Calculated properties

tetragonal As1 Mn1 O1 Zn1 (space group P4/nmm) | r²SCAN+rVV10 (remark: doubtful) | density of states within about 0.4 eV of the Fermi level 0.326 states/eV per atom
tetragonal intermetallic SrAgAl6 (space group P4/mmm) | r²SCAN+SOC | density of states within about 0.4 eV of the Fermi level 0.256 states/eV per atom
4H(b)-TaSe2, sodium substitutional on tantalum (site 2 of 2), 6.25% Na-doped | rVV10 | density of states within about 0.4 eV of the Fermi level 0.547 states/eV per atom
tetragonal intermetallic TaMo3 (space group P4/mmm), lead substitutional on molybdenum (site 1 of 4), sublattice concentration 1/24 | HSE12s | density of states within about 0.4 eV of the Fermi level 0.431 states/eV per atom
trigonal intermetallic Pt2In3 (space group P-3m1) | OFR2 | density of states within about 0.4 eV of the Fermi level 0.253 states/eV per atom
tetragonal yttrium nickel silicide YNiSi (space group I41md), neutral yttrium monovacancy, cell size N_atoms = 30 | r2SCAN | density of states within about 0.4 eV of the Fermi level 0.680 states/eV per atom
trigonal rhodium gallium germanide Rh2Ga2Ge (space group P-3m1) | PBEsol | density of states within about 0.4 eV of the Fermi level 0.518 states/eV per atom
tetragonal intermetallic Y2ZrPd9 (space group P4/mmm), platinum substitutional on palladium (site 4 of 4), sublattice concentration 1/18 | r²SCAN+D3(BJ)-ATM+SOC | density of states within about 0.4 eV of the Fermi level 0.370 states/eV per atom